| Crystal | Symmetry | Case | Theory | Energy of the cheapest swap of two unlike atoms [eV] |
|---|---|---|---|---|
| tetragonal copper cadmium gallium sulfide CuCd<sub>2</sub>GaS<sub>4</sub> | I-42m | elements: metals | DFT (r2SCAN) | 0.16 |
| orthorhombic intermetallic Lu<sub>2</sub>Co<sub>2</sub>Al | Immm | - | DFT (r2SCAN) | 0.95 |